1. Ta3W2N5 in Amm2, neutral N vacancy (site 1 of 5), 50-atom cell, from the pure elements: r2SCAN+SOC (remark: doubtful: it includes the strain energy of another functional's geometry) energy of formation 2.33 eV
2. Y3Pt2AuZn3, (10-10) surface slab, about 13 Å thick, with La for the outermost Y: GGA-PBEsol mean NN distance 2.731 Å, distance between the outermost atomic planes 11.51 Å, d_NN between a substituted site and the rest of the film 2.855 Å